Calculated properties

HSE06-D3//r2SCAN+rVV10 run on N₂* on bixbyite In₂O₃(111) fluorinated with 3.4 bridging F per nm², coverage 0.56 per nm², intact (remark: not checked against measurements) finished: E_slab+ads − E_slab − E_ads,free = -0.26 eV
r2SCAN+rVV10//rev-vdW-DF2 run on Ti(N(CH3)2)2Cl2 adsorbed on Si-terminated C49-TiSi2(021) (axes a < c < b) (remark: the same calculation in rev-vdW-DF2 missed its lab check; some starts fell apart, so it may be short-lived) finished: chemisorption or physisorption energy (negative if bound) = -1.89 eV, ΔE_form, energy zero set by solid Ti and CH₄, NH₃, HCl and H₂ gases = -1.57 eV
optB88-vdW//rev-vdW-DF2 run on Cl adatom on mixed-terminated (Ru/Si) CsCl-type RuSi(110) in the presence of 6.2 adsorbed P per nm², 0.97 nm² cell (remark: the same calculation in rev-vdW-DF2 missed its lab check on clean surfaces; the surface itself rearranges) finished: chemisorption or physisorption energy (negative if bound) = -3.08 eV, change in adsorbate binding energy from the clean surface (positive = weakened, negative = strengthened) = -0.09 eV
r2SCAN+rVV10 run on H2 adsorbed on fluorinated wurtzite ZnO(10-10), with 11.9 F per nm², coverage 0.75 per nm², intact (remark: not checked against measurements; the surface is metastable, as it has a lower form) finished: E_slab+ads − E_slab − E_ads,free = -0.09 eV
RPBE//rev-vdW-DF2 run on MoI4 adsorbed on Si-terminated tetragonal MoSi2(112) precovered with 19.4 Mo per nm², 1.24 nm² cell (remark: the same calculation in rev-vdW-DF2 missed its lab check on clean surfaces; the surface itself rearranges; the layer rearranges into a lower form than its reference; an adsorbed state may be short-lived; it may split as it lands) finished: chemisorption or physisorption energy (negative if bound) = -6.44 eV
optB88-vdW//rev-vdW-DF2 run on atomic Cl adsorbed on Si-terminated MnP-type RhSi(011) (axes b < a < c) precovered with 4.4 PF3 per nm², 1.58 nm² cell (remark: the same calculation in rev-vdW-DF2 missed its lab check on clean surfaces) finished: chemisorption or physisorption energy (negative if bound) = -3.36 eV, change in adsorbate binding energy from the clean surface (positive = weakened, negative = strengthened) = 0.27 eV
optB88-vdW//rev-vdW-DF2 run on HI adsorbed on Ir(111) with a precoverage of 2.9 CH₂CHCH₂ nm⁻², 1.03 nm² cell (remark: the same calculation in rev-vdW-DF2 missed its lab check on clean surfaces; an adsorbed state may be short-lived) finished: chemisorption or physisorption energy (negative if bound) = -0.72 eV, change in adsorbate binding energy from the clean surface (positive = weakened, negative = strengthened) = -0.02 eV
optB88-vdW//rev-vdW-DF2 run on CO adsorbed on Al/Ir-terminated IrAl(110) precovered with 4.9 I per nm², 1.02 nm² cell (remark: the same calculation in rev-vdW-DF2 missed its lab check on clean surfaces) finished: chemisorption or physisorption energy (negative if bound) = -1.88 eV, change in adsorbate binding energy from the clean surface (positive = weakened, negative = strengthened) = 0.23 eV
r2SCAN+rVV10//rev-vdW-DF2 run on SiH₃CH₃ on N(CH₃)₂-precovered (4.0 nm⁻²) Si-terminated tetragonal WSi₂(112), 1.24 nm² cell (remark: the same calculation in rev-vdW-DF2 missed its lab check on clean surfaces) finished: chemisorption or physisorption energy (negative if bound) = -0.31 eV, change in adsorbate binding energy from the clean surface (positive = weakened, negative = strengthened) = 0.01 eV
rev-vdW-DF2//r2SCAN+rVV10 run on Si(OEt)4 adsorbed on bare monoclinic HfO2(001), coverage 0.95 per nm², intact (remark: not checked against measurements; partly dissociated, with a bond stretched by over 18%; the surface is metastable, as it has a lower form; at best metastable, as a reacted form is lower in r2SCAN+rVV10) finished: E_slab+ads − E_slab − E_ads,free = -3.02 eV
RPBE//rev-vdW-DF2 run on HCl adsorbed on Al-terminated Al₃Ti(110) precovered with 11.4 Cl per nm², 1.4 nm² cell (remark: the same calculation in rev-vdW-DF2 missed its lab check on clean surfaces; the surface itself rearranges; the layer rearranges into a lower form than its reference; an adsorbed state may be short-lived; the layer has a lower arrangement that the search missed; may include a further rebuilding of the surface) finished: chemisorption or physisorption energy (negative if bound) = 0.04 eV, change in adsorbate binding energy from the clean surface (positive = weakened, negative = strengthened) = 0.07 eV
r2SCAN+rVV10 run on NF₃* on bixbyite Y₂O₃(111) fluorinated with 3.1 bridging F per nm², coverage 0.52 per nm², intact (remark: not checked against measurements; at best metastable, as a reacted form is lower in r2SCAN+rVV10) finished: E_slab+ads − E_slab − E_ads,free = -0.47 eV
r2SCAN+rVV10//rev-vdW-DF2 run on Rh(CH₂CHCH₂)(CO)₂ on O-precovered Rh(211) (7.5 O/nm²), 1.07 nm² cell (remark: the same calculation in rev-vdW-DF2 missed its lab check on clean surfaces; the layer rearranges into a higher form than its reference, and a lower one may exist; the slab's lower magnetic state isn't used) finished: chemisorption or physisorption energy (negative if bound) = -3.00 eV
r2SCAN+rVV10//rev-vdW-DF2 run on PtF6 adsorbed on Si-terminated PtSi(011) (axes b < a < c) precovered with 2.5 H per nm², 1.58 nm² cell (remark: the same calculation in rev-vdW-DF2 missed its lab check on clean surfaces; it may split as it lands) finished: chemisorption or physisorption energy (negative if bound) = -7.32 eV
RPBE//rev-vdW-DF2 run on O3 adsorbed on Ru(10-15) precovered with 1.2 chd per nm², 1.69 nm² cell, chd: 1,3-cyclohexadiene (remark: the same calculation in rev-vdW-DF2 missed its lab check on clean surfaces; includes a transfer of charge that depends on the cell, and is probably overstated; an adsorbed state may be short-lived; only a state on top of the layer, and a chemisorbed one may have been missed; it may split as it lands) finished: chemisorption or physisorption energy (negative if bound) = -0.36 eV
ωB97M-V//r2SCAN+rVV10 run on C₂H₆ adsorption complex on an isolated two-dimensional WS₂ single layer, coverage 0.72 per nm², intact (remark: not checked against measurements) finished: E_slab+ads − E_slab − E_ads,free = -0.24 eV
optB88-vdW//rev-vdW-DF2 run on Ti(CH3)Cl3 adsorbed on Al-terminated γ-TiAl(110) precovered with 17.5 Al per nm², 1.37 nm² cell (remark: the same calculation in rev-vdW-DF2 missed its lab check on clean surfaces) finished: chemisorption or physisorption energy (negative if bound) = -0.57 eV
r2SCAN+rVV10//rev-vdW-DF2 run on Co(CH₂CHCH₂)(CO)₃ adsorbed on the Si-terminated CoSi₂(111) surface precovered with 16.1 Si atoms/nm², 1.49 nm² cell (remark: the same calculation in rev-vdW-DF2 missed its lab check on clean surfaces) finished: chemisorption or physisorption energy (negative if bound) = -1.22 eV
optB88-vdW//rev-vdW-DF2 run on MoH2Cp2 adsorbed on Mo(110) precovered with 6.8 O per nm², 1.75 nm² cell (remark: the same calculation in rev-vdW-DF2 missed its lab check on clean surfaces; an adsorbate's ring lies on the surface, and has nearly left its metal) finished: chemisorption or physisorption energy (negative if bound) = -3.74 eV
optB88-vdW//rev-vdW-DF2 run on Ni(acac)2 adsorbed on Ni/Si-terminated NiSi(010) (axes b < a < c), acac: acetylacetonate (remark: the same calculation in rev-vdW-DF2 missed its lab check) finished: chemisorption or physisorption energy (negative if bound) = -3.74 eV, formation energy w.r.t. Ni(s) + CH₄(g) + H₂O(g) + H₂(g) = 7.04 eV
rev-vdW-DF2 run on AlCl₃ on Al-terminated Ni₂Al₃(101̄1) (remark: this method missed its lab check) finished: chemisorption or physisorption energy (negative if bound) = -2.56 eV, formation energy referenced to solid Al and gas-phase HCl and H₂ = -5.56 eV
RPBE-D3//r2SCAN+rVV10 run on hexafluoroacetylacetone (enol) adsorbed on β-Si3N4(0001) with 6.0 OH and 6.0 NH per nm², coverage 0.67 per nm², intact (remark: not checked against measurements; the surface is metastable, as it has a lower form) finished: E_slab+ads − E_slab − E_ads,free = -0.53 eV
vdW-DF2 run on EtSH adsorbed on bare WC(0001), ending in W, coverage 1.14 per nm², intact (remark: the same calculation in r2SCAN+rVV10 missed its lab check; at best metastable, as a reacted form is lower in r2SCAN+rVV10) finished: E_slab+ads − E_slab − E_ads,free = -0.96 eV
RPBE//rev-vdW-DF2 run on Al(Me-amd)(C2H5)2 adsorbed on Al/Cu-terminated η2-CuAl(001) (axes b < c < a), Me-amd: N,N'-dimethylacetamidinate (remark: the same calculation in rev-vdW-DF2 missed its lab check) finished: chemisorption or physisorption energy (negative if bound) = 0.06 eV, formation energy w.r.t. Al(s) + CH₄(g) + NH₃(g) + H₂(g) = 7.62 eV